First-principles data

| crystal | case | functional | remark | result |
|---|---|---|---|---|
| Ba/Nb co-doped tetragonal HfO2 (P42/nmc) with 6.25% Ba and 12.5% Nb on the cation sites | cell and ions relaxed to zero stress, single Hf26Nb4Ba2O64 SQS cell | HSE06 on r²SCAN+rVV10 geometries | not checked against measurements; the tetragonal cell is distorted, and is tetragonal only on average | highest filled level relative to the polar Pca21 phase's (aligned at the anions) -0.47 eV; lowest empty level relative to the polar Pca21 phase's (aligned at the anions) 0.12 eV |
| Pt adatom on Ag(110) | - | transition-state theory on RPBE with r²SCAN+rVV10's prefactor | the same calculation in r2SCAN+rVV10 missed its lab check on barriers; the adatom is metastable, as it's lower once it enters or rearranges the surface; the prefactor is assumed, and may be tenfold off | rate per path of exchange with a surface atom (25 °C) 1.9e+08 s⁻¹; rate per path of exchange with a surface atom (100 °C) 1.2e+09 s⁻¹; rate per path of exchange with a surface atom (250 °C) 1e+10 s⁻¹; rate per path of exchange with a surface atom (400 °C) 3.3e+10 s⁻¹ |
| rutile (titanium dioxide) | substitutional Mn on the Ti site (MnTi), charge +1, spin 2, about C1 symmetry, nucleus: O with 1 Mn at 1.96 Å and 2 Ti at 2.19 Å, 1.96 Å from the atom with the most spin | PBEsol on HSE06 geometries | a lower, rearranged state exists | isotropic ¹⁷O hyperfine coupling a -3.80 MHz; axial ¹⁷O hyperfine coupling b (A∥ = a + 2b) -17.3 MHz; quadrupole coupling eQVzz/h of ¹⁷O -3.79 MHz; net spin on the atom (in its Voronoi cell) 0.459 electrons |
| BaTiO3 perovskite with combined Bi_Ba and K_Ba substitution (1 and 1 per 8 f.u.) | most stable configuration found, cell and ions fully relaxed, Cm symmetry | r²SCAN+rVV10 | not checked against measurements; functionals give different space groups | share of O in the valence band edge 0.99; share of Ti in the conduction band edge 0.95 |
| vacancy on the Si sublattice near the nitrided SiO2/4H-SiC interface on the polar faces | 1.3 Å into the 4H-SiC from interface 2, the C face, (000-1), of 4H-SiC against nitrided SiO2, at a site bonded to 2 C + 2 N | r2SCAN meta-GGA | one site in one model; the defect moves or rebonds away from this site; includes a wider rearrangement of the stack; not converged with the cell's size; the same calculation in HSE06 missed its lab check | effective correlation energy U (charge +1) -0.26 eV; effective correlation energy U (charge 0) 0.80 eV |
| α-cristobalite SiO2(101) surface with 4.9 single silanol groups per nm² | band of the O-H stretch of OH bonded to Hf and Si (one mode per cell) at the reacting site before the step O-Hf(OMe)3* + H2S → O-Hf(OMe)2(SH)* + MeOH (earlier: Hf(OMe)4 monomer binds at O-H and loses OMe as MeOH), slab model with a cell area of 1.6 nm² | r²SCAN+rVV10 | not checked against measurements | infrared intensity (per cell, field normal to the surface) 15 km/mol |
| perovskite-type CaTiO3 containing 1 K on Ca sites and 1 Nb on Ti sites per 8 formula units | one special quasirandom structure, stress-free, space group P1 | r²SCAN+rVV10 | not checked against measurements | effective coordination number of K 9.7; largest displacement of K from its ideal site 0.05 Å; mean bond length of Ti 1.950 Å; shortest bond of Ti 1.848 Å; effective coordination number of Ti 5.8; largest displacement of Ti from its ideal site 0.11 Å |
| bare (010)-oriented β-Ga2O3 surface | Cl atom (in Cl3Hf; bonded to Hf, and to Ga of the surface; one of 2 alike) of reacted HfCl4 (split into Cl3Hf (on Ga and O) and Cl (on Ga)), adsorption density 0.73 nm⁻² | HSE06 ΔSCF on r²SCAN+rVV10 geometries | not checked against measurements; the surface is metastable, as it has a lower form; other products may be lower | core-level Cl 2p3/2 binding-energy shift (relative to Cl bonded to Hf in gaseous HfCl4) -1.44 eV |